Computed values

* IM3 in the aqueous-phase reaction of HF2⁻ with the Sc-O bond of Sc(OH)F(H2O)-OSc(OH)2(H2O) (Sc2O3 cluster model), 3 further explicit waters, etchant at 1 mol/L, a path on which the metal first binds the new group; at this point: with the bond whole and a new group other than water on the metal: ωB97M-V/SMD//B3LYP-D4 WBI of the Sc–O bond to the leaving group 0.22, IAO-derived charge of the scandium center 1.44 e, net atomic charge of the leaving O from IAO population analysis -0.70 e